Calculated properties

At the HSE06-D3(BJ)//r2SCAN+rVV10 level, the reaction O-SiMe2(NMe2)* + H2O → O-SiMe(NMe2)(OH)* + CH4 (co-reactant's ligand exchange; following O-H* + SiMe2(NMe2)2 → O-SiMe2(NMe2)* + HNMe2; the grafted Si is bonded to one O of the surface) on α-cristobalite SiO2(101) with single silanols (one OH per surface Si) at 4.9 per nm² (cell cross-section 1.63 nm² parallel to the surface) (remark: r2SCAN+rVV10 missed its lab check on barriers; a higher saddle may lie on the way) shows an activation barrier (from the adsorbed state) of 2.45 eV, a transition-state energy (relative to the separated reactants) of 1.71 eV and a reverse barrier (from the adsorbed products) of 2.93 eV.